Crystal, System, Method, Remark, Energy of the proposed path's top above the adsorbed reactant [eV]
the reaction Al(CH3CH(CH2)CH3)2(EtCp)* → Al(CH3CH(CH2)CH3)2* + (EtCp)* on Al-terminated RuAl(100), -, RPBE//rev-vdW-DF2, "an adsorbate's ring lies on the surface, and has nearly left its metal; no saddle, and the path may rise further", 0.06
Al(CH₃)₃* dissociation into Al(CH₃)₂* and CH₃* on Al-precovered Ru(101̄5) (5.9 Al/nm²), surface cell area 1.35 nm², rev-vdW-DF2, "this method missed its lab check on clean surfaces' barriers; an adsorbed state may be short-lived; it may split as it lands; no saddle, as the path falls straight to the products; further bonds break past the saddle", 0.12